Computed values

Compound & Space group & Theory & Remark & Elongation of the crystal's equilibrium form & Particle flatness (Wulff model) & Fraction of the Wulff shape covered by the predominant {hkl} family [%] & Weighted surface energy of the Wulff shape [J/m^2] & Energy of formation for a particle 5 nanometres in size [eV/atom] & Sphericity Ψ of the equilibrium particle shape \\
\hline
Sc$_{7}$Rh$_{2}$Te$_{2}$ & Imm2, #44 & r2SCAN+rVV10 & - & 1.34 & 1.01 & 40 & 1.15 & -0.702 & 0.93 \\
GaZr$_{4}$Se$_{8}$ & R$\bar{3}$m, #166 & r2SCAN+rVV10 & - & 1 & 3.11 & 51 & 0.37 & -1.316 & 0.75 \\
LaRuSi3 & I4mm & DFT-r2SCAN & - & 1.17 & 1 & 41 & 1.41 & -0.529 & 0.95 \\
FeB-type YbCu & - & r2SCAN+rVV10 & - & 1.07 & 1.01 & 20 & 1.16 & -0.030 & 0.96 \\
β-Nb2N & P-31m & DFT-r2SCAN & - & 1.08 & 1 & 47 & 2.59 & -0.777 & 0.95 \\
monoclinic GaAlO3 & C2/m & r2SCAN+rVV10 & with most of the surface rearranged & 1.14 & 1.23 & 49 & 1.24 & -2.643 & 0.83 \\
SrPt$_{6}$B$_{4}$ & P$\bar{3}$m1, #164 & DFT-r2SCAN & - & 1.48 & 1 & 28 & 1.29 & -0.327 & 0.95 \\
BaLaCuSe$_{3}$ & Pnma, #62 & r2SCAN+rVV10 & - & 1.15 & 1.091 & 52 & 0.63 & -1.731 & 0.90 \\
LiIn2I3 & Pnma & r2SCAN+rVV10 & - & 1.005 & 1.16 & 27 & 0.20 & -0.702 & 0.94 \\
Th$_{2}$Ir$_{4}$Ga$_{3}$ & Cmce, #64 & DFT-r2SCAN & - & 1.1 & 1.03 & 25 & 1.573 & -0.655 & 0.97 \\
PbSn2Te3 & P-3m1 & r2SCAN+rVV10 & - & 1 & 1 & 29 & 0.37 & -0.255 & 0.96 \\
Magnéli phase V$_{5}$O$_{9}$ & - & DFT-r2SCAN & - & 1.28 & 1.041 & 25 & 1.10 & -2.579 & 0.91 \\